compound; symmetry; functional; remark; average electron effective mass [m0]
CsPSSe2; Immm; r²SCAN+SOC; doubtful; 0.92
Ba2SrIn2As2P2; Cm; DFT (r2SCAN); doubtful; 0.32